DFT results

| Formula | Space group | Functional | Energy relative to the R3 phase [meV atom⁻¹] |
|---|---|---|---|
| TiW | R$\bar{3}$m | EAM (force field) | -102.8 |
| ScAlO$_3$ | R32 | rigid-ion Morse (force field) | 10.18 |